Calculations on bcc Mo(110) roughened by a two-layer-high mound of about one monolayer of its own atoms (in-plane cell area 112 Å²) with LAK + Boltzmann transport (remark: the same calculation in r2SCAN missed its lab check) yield a diffuseness 1 - p of electron scattering (share of drift momentum lost, 0 if specular) of 0.777, an added resistivity times thickness per surface of a thick film (averaged over current directions) of 8.46 μΩ cm nm, an added resistivity times thickness per surface of a thick film (current along [001]) of 9.91 μΩ cm nm and an added resistivity times thickness per surface of a thick film (current along [1-10]) of 7.01 μΩ cm nm.